Computed values

| Crystal | Space group | Functional | V/N [Å³ per atom] |
|---|---|---|---|
| SrIr2Si2 (strontium iridium silicide) | I4/mmm | DFT (PBEsol) | 17.4 |